DFT results

SiC (F-43m), Mg on Si's site at the C core of the Lomer edge dislocation, Burgers vector 1/2⟨110⟩, line along ⟨110⟩, glide plane (001), core structure: 5/7 ring, one defect per 12.3 Å of line by dielectric-dependent r²SCAN hybrid on r²SCAN geometries (remark: the same calculation in r2SCAN missed its lab check in Si; the crystal between the cell's cores is strongly sheared) => defect–dislocation binding energy for q = -1, positive for attraction 2.49 eV